DFT results

B1 lead selenide, +2% biaxial strain in the (111) plane by GW (G₀W₀@LDA) → calculated smallest direct gap 0.608 eV [experiment: unstrained PbSe (rocksalt, Fm-3m): smallest direct gap 0.29 eV (300 K, direct)]
HgSc2S4 (I-4, tetragonal), at 2 GPa by PBEsol → calculated smallest direct gap 2.476 eV
KLaO2 (R-3m, rhombohedral) by MS2 → calculated smallest direct gap 3.982 eV
MgSn5O6 (P4mm), -1.2% biaxial strain in the (001) plane by HSE06@PBE → calculated smallest direct gap 2.078 eV
ordered ZnS0.5Se0.5 (P-4m2, tetragonal), +1.2% uniaxial strain along [001] by LDA → calculated smallest direct gap 1.488 eV
rhombohedral indium monoselenide, -0.8% uniaxial strain along [11-20] by HSE06+D3(BJ)-ATM → calculated smallest direct gap 1.062 eV [experiment: unstrained InSe (rhombohedral, R3m): smallest direct gap 1.35 eV]
AlB3N3P (Pmm2), at 1.5 GPa by HSE06@PBE → calculated smallest direct gap 2.180 eV
In2GaP3 (P3m1, trigonal) by B3PW91 → calculated smallest direct gap 1.674 eV